Simulation summary

| compound | symmetry | method | result |
|---|---|---|---|
| monoclinic Cs$_{2}$Ta$_{3}$I$_{9}$ | C2/m | HSE | calculated least direct gap 1.75 eV |
| KRe3O2N4 | Amm2 | r²SCAN | calculated band gap 0.60 eV |
| monoclinic NiPdGe$_{2}$ | P2$_{1}$/m | r²SCAN | bulk modulus 143 GPa |
| orthorhombic Ba$_{4}$Cu$_{2}$ZnMoO$_{10}$ | Fmm2 | r²SCAN | volume 14.8 Å³/atom |
| cubic Pa$_{3}$HfS$_{4}$ | Pm$\bar{3}$m | r²SCAN | bulk modulus 148 GPa |
| monoclinic KCrPO$_{4}$ | C2/c | GGA-PBEsol | net moment 0.00 μB/atom |
| trigonal CePt$_{2}$O$_{6}$ | P$\bar{3}$1m | r²SCAN | energy of formation -1.61 eV/atom |
| tetragonal YbLuGa$_{4}$Al$_{2}$ | P4/mmm | r²SCAN | bulk modulus 77 GPa |